When gas-phase CFBr⁺ production via e⁻ + C2F3Br → CFBr⁺ + CF2 + 2e⁻ (parent molecule: bromotrifluoroethylene) is calculated with r²SCAN-D4//ωB97X-D3(BJ), the thermochemical threshold energy at 0 K is 13.33 eV.